Calculations on Pt4Al (I4/m, #87) with r2SCAN meta-GGA yield a density of 17.84 g/cm^3, a mean nearest-neighbour (NN) spacing of 2.723 angstrom, an a-axis lattice constant of 6.148 angstrom, a unit-cell parameter c of 3.975 angstrom and a mean distance d_avg of the 12 nearest atoms from the Pt site of 2.771 angstrom.

Calculations on MnNiZn2 (I4/mmm, #139) (at 3 GPa) with r2SCAN meta-GGA yield an elastic constant C12 of 122.2 GPa, an elastic constant C13 of 125.9 GPa, an elastic constant C33 of 142.2 GPa, an elastic constant C44 of 110.3 GPa, a max. atomic spin moment ms of 3.723 μB and a Poisson's ratio from the Hill-averaged bulk and shear moduli of 0.330.

With r2SCAN meta-GGA, we obtain for AgCuIn2Te4 (I-4, #82) a volume per atom of 32 Å³ per atom.

Calculations on Al2NP (R3m, #160) (+0.8% biaxial strain in the (10-10) plane) with DFT-LDA yield a calculated band gap of 0.0 eV.

With HSE06 hybrid DFT, we obtain for In4Al3P6Sb (R3m, #160) (on the lattice of In4Al3As6Sb) a calculated smallest direct gap of 0.690 eV.

Calculations on Pt5Li4 (I4/mmm) with GAM yield a density of states N(E) averaged over approximately EF ± 0.2 eV of 0.486 states/eV per atom.

With DFT (PBEsol), we obtain for body-centered cubic Ag3PO4 (+1.6% uniaxial strain along [001], other dimensions held) a 50th-percentile optical transition energy of 6.378 eV, an E_strained − E_unstrained of 0.921 meV per atom and a uniaxial normal stress (compression negative) of 1.783 GPa.

With r2SCAN meta-GGA, we obtain for In2Al2P3Sb (R3m, #160) (-2% biaxial strain in the (11-20) plane) a density of states N(E) averaged over approximately EF ± 0.2 eV of 0.046 states/eV per atom, an E_strained − E_unstrained of 8.603 meV per atom and an average in-plane stress (σxx + σyy)/2 (tensile > 0) of -2.777 GPa.

Calculations on TaFe6Cd (P4/mmm) (on the lattice of TaFe6Ga) with WC yield a net spin moment of 1.5 μ_B/atom.

With DFT (PBEsol), we obtain for MgSn2HgSe4 (Imma) (Imma order with 62% unlike pairs) a density of states N(E) averaged over approximately EF ± 0.4 eV of 0.258 states/eV per atom and an energy relative to the P2/m ordering of 8.015 meV per atom.

Calculations on Ta5WFe4 (P4/mmm, #123) (at 3 GPa) with DFT (PBEsol) yield a volume per atom of 14 Å³ per atom.

Calculations on In4GeBi2Te (I-42m) (on the lattice of In4GeSb2Te) with r2SCAN meta-GGA yield a Voigt–Reuss–Hill shear modulus of 18.48 GPa, a Hill-averaged Young's modulus of 49.18 GPa, an elastic constant C11 of 63.89 GPa, an elastic constant C12 of 40.64 GPa, an elastic constant C13 of 40.38 GPa and an elastic constant C33 of 65.38 GPa.